Calculated properties

hafnium tin sulfide (HfSn₃S₈) in R3̄m, neutral S vacancy (next to 1 Hf and 2 Sn), 24-atom host supercell
functional: PBE
calculated E_gap (HOMO-LUMO): 0.037 eV

barium hafnium tin oxide (Ba₃Hf₂SnO₉) in P3̄m1, N substitutional on O (next to 2 Hf), substituted fraction x = 1/18
functional: HSE06
remark: doubtful: the step to a band edge, which was taken from another method's bands, may not hold here
calculated E_gap (HOMO-LUMO): 0.000 eV

Ge7Si in Pmn21, Sb substituting for Si, 1 in 4
functional: AM05
calculated E_gap (HOMO-LUMO): 0.000 eV

Cd₂HgS₂Se in P3m1
functional: PBE
calculated E_gap (HOMO-LUMO): 0.155 eV

cubic perovskite GeO₃Pb, Ga substitutional on Pb, 25% Ga-doped
functional: PBEsol
calculated E_gap (HOMO-LUMO): 0.000 eV

β-Bi₂O₁₁Ti₄, Sn substitutional on Bi, substituted fraction x = 1/4
functional: HSEsol
calculated E_gap (HOMO-LUMO): 1.445 eV
net magnetic moment of the simulation cell (spin only): 1 μ_B
largest local spin magnetic moment μ_spin: 0.128 μ_B

N₄PbSi₂ in I4̄2d
functional: HSE06
calculated E_gap (HOMO-LUMO): 2.018 eV

ordered NbAs₀.₇₅P₀.₂₅ in C2, C substitutional on As (site 2 of 2), substituted fraction x = 1/12
functional: r2SCAN
calculated E_gap (HOMO-LUMO): 0.000 eV